Simulation summary

According to r²SCAN+rVV10, a freestanding HfO₂ membrane with (111) faces and 5 cation layers, derived from the cubic Fm-3m polymorph (pristine surface, fixed symmetry) (remark: not checked against measurements; keeps its phase only while its symmetry is held) has an effective coordination number (ECN) in cation layer 1 from the surface, top and bottom averaged of 7.0, an effective coordination number (ECN) in cation layer 2 from the surface, top and bottom averaged of 8.0 and an effective coordination number (ECN) in cation layer 3 from the surface, top and bottom averaged of 8.0.